{"compound": "Co2Sc2Mg3", "space_group": "C2/m, No. 12", "system": "ε_[001] = -0.8%, uniaxial", "method": "r²SCAN", "unit-cell edge length a [Å]": 9.658, "lattice parameter b [Å]": 4.031, "c-axis lattice parameter [Å]": 6.653, "mass per unit volume [g/cm^3]": 3.634, "mean distance to the closest neighbouring atom [Å]": 2.515, "min. Mg–1NN distance [Å]": 2.620}
{"compound": "Ag6Au2As", "space_group": "Immm, No. 71", "method": "PET-OMAD-S (machine-learned potential)", "average volume per atom [Å³/atom]": 17}
{"compound": "Ni2VSi3", "space_group": "Fmmm, No. 69", "method": "v2-sregTM", "magnetization M [μB per atom]": 0.1}
{"compound": "YTaO4", "space_group": "Cmc21", "system": "+3% uniaxial strain along [001]", "measured": "unstrained YTaO4 (phase not stated): optical gap 5.1 eV (absorbance spectrum)", "method": "HSE06", "calculated E_gap [eV]": 5.1}
{"compound": "Sn2ZrHf2Te10", "space_group": "P-3m1, No. 164", "method": "r2SCAN+D3(BJ)", "average volume per atom [Å³/atom]": 32}
{"compound": "MoNb2TiS8", "space_group": "Imm2, No. 44", "method": "LDA", "electronic DOS in a window of about ±0.4 eV centered on the Fermi energy [states/eV per atom]": 0.662}
{"compound": "Ca2CuGe2", "space_group": "C2/m", "system": "-1% uniaxial strain along [100]", "method": "r²SCAN", "calculated E_gap [eV]": 0.0}
{"compound": "Sn5Se6", "space_group": "R-3m, No. 166", "system": "(0001)-plane biaxial strain: +2%", "method": "LDA", "electronic DOS in a window of about ±0.4 eV centered on the Fermi energy [states/eV per atom]": 0.467}
{"compound": "CoFeCrYC", "space_group": "Pmmm, No. 47", "method": "HISS", "electronic DOS in a window of about ±0.2 eV centered on the Fermi energy [states/eV per atom]": 0.275, "near-EF spin polarization [%]": 27.29, "maximum local spin moment [Bohr magnetons]": 2.621}
{"compound": "Mo2O3", "space_group": "R-3c, No. 167", "method": "HSE06", "electronic DOS in a window of about ±0.2 eV centered on the Fermi energy [states/eV per atom]": 0.104}
{"compound": "LiSnNO", "space_group": "Pmmn", "method": "DD-RSH-CAM", "calculated E_gap [eV]": 2.8}
{"compound": "AlIrTiBe", "space_group": "F-43m, No. 216", "method": "N12", "remark": "without LO-TO splitting", "highest optical phonon frequency at Γ [cm^-1]": 531}
{"compound": "Ti3SiB", "space_group": "Cmcm", "system": "at 6 GPa", "method": "HSEsol", "calculated E_gap [eV]": 0.0}
{"compound": "MoWSi3C5", "space_group": "R3m, No. 160", "method": "vdW-DF-cx", "electronic DOS in a window of about ±0.2 eV centered on the Fermi energy [states/eV per atom]": 0.319}
{"compound": "Pt4Ti3Mg", "space_group": "R-3m, No. 166", "system": "fixed MgTi3Co4 cell", "method": "v2-sregTM", "electronic DOS in a window of about ±0.2 eV centered on the Fermi energy [states/eV per atom]": 0.743}
{"compound": "chalcopyrite BeGeN2", "method": "r²SCAN", "average volume per atom [Å³/atom]": 9}